## Fe5Ta4Ti (P4/mmm)
r2SCAN meta-GGA results
remark: metallic, and in good metals electrons carry most of the heat
B/G: 2.20
speed of longitudinal sound waves: 4.98 km/s
S-wave velocity VS: 2.65 km/s
average sound velocity: 2.96 km/s
θD: 365 K
theoretical minimum κL: 0.98 W/(m K)

## Sn3RuLa (Pm-3n)
r2SCAN meta-GGA results
remark: metallic, and in good metals electrons carry most of the heat
B/G: 2.56
speed of longitudinal sound waves: 4.16 km/s
S-wave velocity VS: 2.11 km/s
average sound velocity: 2.36 km/s
θD: 245 K
theoretical minimum κL: 0.56 W/(m K)

## ZnCa2As2 (Cmc21)
r2SCAN meta-GGA results
B/G: 1.56
speed of longitudinal sound waves: 4.83 km/s
S-wave velocity VS: 2.84 km/s
average sound velocity: 3.15 km/s
θD: 326 K
theoretical minimum κL: 0.71 W/(m K)

## Bi3FeZr5 (P-62m)
r2SCAN meta-GGA results
remark: metallic, and in good metals electrons carry most of the heat
B/G: 1.79
speed of longitudinal sound waves: 4.41 km/s
S-wave velocity VS: 2.49 km/s
average sound velocity: 2.77 km/s
θD: 295 K
theoretical minimum κL: 0.67 W/(m K)

## trirutile-type V2LiF6
r2SCAN+U results
remark: metallic, and in good metals electrons carry most of the heat
B/G: 2.30
speed of longitudinal sound waves: 6.19 km/s
S-wave velocity VS: 3.24 km/s
average sound velocity: 3.63 km/s
θD: 482 K
theoretical minimum κL: 1.4 W/(m K)

## Co7Fe (Pmmm)
r2SCAN meta-GGA results
remark: metallic, and in good metals electrons carry most of the heat
B/G: 2.39
speed of longitudinal sound waves: 6.03 km/s
S-wave velocity VS: 3.12 km/s
average sound velocity: 3.50 km/s
θD: 469 K
theoretical minimum κL: 1.4 W/(m K)

## CuNdGe2 (Cmcm)
r2SCAN meta-GGA results
remark: metallic, and in good metals electrons carry most of the heat
B/G: 2.02
speed of longitudinal sound waves: 4.53 km/s
S-wave velocity VS: 2.47 km/s
average sound velocity: 2.76 km/s
θD: 306 K
theoretical minimum κL: 0.73 W/(m K)

## GaZn2Ba6 (Fmmm)
r2SCAN+rVV10 results
remark: metallic, and in good metals electrons carry most of the heat
B/G: 1.64
speed of longitudinal sound waves: 2.54 km/s
S-wave velocity VS: 1.47 km/s
average sound velocity: 1.64 km/s
θD: 139 K
theoretical minimum κL: 0.25 W/(m K)

## Ir3Ni (I4/mmm)
r2SCAN meta-GGA results
remark: metallic, and in good metals electrons carry most of the heat
B/G: 1.88
speed of longitudinal sound waves: 5.35 km/s
S-wave velocity VS: 2.98 km/s
average sound velocity: 3.32 km/s
θD: 416 K
theoretical minimum κL: 1.1 W/(m K)

## W4V3Ti (Pmmm)
r2SCAN meta-GGA results
remark: metallic, and in good metals electrons carry most of the heat
B/G: 4.74
speed of longitudinal sound waves: 4.84 km/s
S-wave velocity VS: 1.97 km/s
average sound velocity: 2.22 km/s
θD: 270 K
theoretical minimum κL: 0.81 W/(m K)

## HfAg2S3 (Cmce)
r2SCAN meta-GGA results
B/G: 3.45
speed of longitudinal sound waves: 4.00 km/s
S-wave velocity VS: 1.83 km/s
average sound velocity: 2.06 km/s
θD: 225 K
theoretical minimum κL: 0.57 W/(m K)

## Fe5Li5Si7O24 (P1)
r2SCAN+U results
B/G: 1.97
speed of longitudinal sound waves: 5.87 km/s
S-wave velocity VS: 3.23 km/s
average sound velocity: 3.60 km/s
θD: 448 K
theoretical minimum κL: 1.2 W/(m K)

## mercury(I) perrhenate (HgReO4) (P21/c)
r2SCAN+rVV10 results
B/G: 2.21
speed of longitudinal sound waves: 2.35 km/s
S-wave velocity VS: 1.25 km/s
average sound velocity: 1.40 km/s
θD: 164 K
theoretical minimum κL: 0.42 W/(m K)

## BaSrPt2 (P-6m2)
r2SCAN meta-GGA results
remark: metallic, and in good metals electrons carry most of the heat
B/G: 2.58
speed of longitudinal sound waves: 3.15 km/s
S-wave velocity VS: 1.59 km/s
average sound velocity: 1.79 km/s
θD: 173 K
theoretical minimum κL: 0.37 W/(m K)

## scandium chromite (ScCrO3) (Pnma)
r2SCAN+U results
B/G: 2.03
speed of longitudinal sound waves: 8.63 km/s
S-wave velocity VS: 4.70 km/s
average sound velocity: 5.24 km/s
θD: 725 K
theoretical minimum κL: 2.2 W/(m K)

## Mn2HfSnO6 (R3)
r2SCAN+U results
B/G: 2.20
speed of longitudinal sound waves: 6.52 km/s
S-wave velocity VS: 3.47 km/s
average sound velocity: 3.87 km/s
θD: 505 K
theoretical minimum κL: 1.4 W/(m K)